First-principles data

When an O vacancy in the near-interface region of amorphous Al2O3 on a single WSe2 layer (z = 1.7 Å into a-Al2O3 (z = 0 at interface 1), bonding neighbors: 3 Al) is calculated with HISS (remark: one site in one model; not converged with the cell's size; a lower structure may be missing; the same calculation in HSE06 missed its lab check), the (+2/0) charge transition level above the VBM of monolayer WSe2 is 0.23 eV. We ran HSE06+D3(BJ) on a Se vacancy with added F near the interface of amorphous HfO2 on monolayer WSe2 (1.6 Å into the monolayer WSe2 from interface 1) (remark: one site in one model; includes a wider rearrangement of the stack; its depth differs with its charge; this method missed its lab check) and found that its (-2/-3) charge transition level above the VBM of monolayer WSe2 is 1.75 eV.